Within PBEsol, a neutral vacancy on the P sublattice (next to 4 Nb and 2 Ta) in TaNbP2 in Imm2 (supercell size: 36 atoms) (remark: doubtful) is found to have a net spin magnetization integrated over the cell of 0.001 Bohr magnetons and a largest local spin magnetic moment μ_spin of 0.000 Bohr magnetons.

Within WC, neutral N in an interstitial position in titanium monoaluminide in P-6m2 (supercell size: 36 atoms) is found to have a density of states N(E) averaged over approximately E_F ± 0.4 eV of 0.986 states/eV per atom.

Within PET-OMat-S+D3(BJ) (machine-learned potential), rock-salt rubidium chloride is found to have a formation energy of -2.21 eV per atom. Measurements on RbCl (Fm-3m) find a formation enthalpy of -435.4 kJ/mol, or -2.256 eV/atom (298 K).

Within PBE, a (0001) slab of magnesium metastannate (approx. thickness 10 Å, Ca instead of the outermost Mg) is found to have a calculated minimum direct energy gap of 2.688 eV.

A neutral Tl vacancy (site 1 of 2) in Mg3Hf3Tl2 in Amm2 (32-atom cell) was studied in LDA, where its density of states N(E) averaged over approximately E_F ± 0.4 eV equals 0.696 states/eV per atom.

the MnNi2Ge2 (001) surface in Cmcm (14.9 Å thin film) was studied in PBEsol, where its work function φ equals 4.80 eV.

Within PET-OMAD-S (machine-learned potential), In2GaAl2P5 in Cm is found to have a shear modulus (VRH average) of 36.25 GPa and a Young's modulus E in the Hill approximation of 93.55 GPa.

HgZnSeTe in R3m was studied in PBE (remark: doubtful), where its second-order elastic constant C44 equals 14.62 GPa, its VRH Poisson's ratio equals 0.335, its longitudinal acoustic velocity (polycrystalline average) equals 3.111 km s⁻¹, its speed of sound (shear waves, polycrystal) equals 1.550 km s⁻¹ and its θ_D from the mean sound velocity equals 166.5 K.

Ti4Ni4SiGe3 in Pm was studied in SevenNet-l3i5 (machine-learned potential), where its B_0 equals 159 GPa.

Within PBEsol, the (100) surface of monoclinic GaAlO3 in C2/m (5.8 Å film) is found to have an electron affinity (EA) of 3.76 eV.

Within PBE, substitutional P on the S site (next to 1 Hg and 3 Mg) in MgHgS2 in R3m (1 of 14 replaced) is found to have a substitution energy of 2.70 eV.

Within PBE, the α-cristobalite silicon dioxide (001) surface in P41212 (5.3 Å thin film) is found to have an average nearest-neighbour interatomic distance of 1.577 Å, a film thickness (nucleus to nucleus) of 4.369 Å and a minimum interatomic distance of 1.528 Å.

Within PBEsol, a neutral vacancy on the Sc sublattice in scandium orthotantalate in Cmmm (biaxially strained by -3% in the (100) plane (tetragonal {110}), cell of 24 atoms) (remark: doubtful) is found to have a net spin magnetization integrated over the cell of 3 Bohr magnetons.

Within rev-vdW-DF2, a two-dimensional structure of WMoO6 in Pm (1-layer) is found to have an average nearest-neighbour interatomic distance of 1.787 Å, a thickness d from the bottommost to the topmost atom of 6.371 Å, a unit-cell parameter a of 3.724 Å and a length of lattice vector b of 3.824 Å.

Within PBE, a two-dimensional structure of HfSSe in Cm (2-layer) (remark: doubtful) is found to have an electron affinity (EA) of 5.18 eV.

The (010) surface of HfZr2CN2 in Immm (9.2 Å film) was studied in r2SCAN, where its work function φ equals 2.35 eV.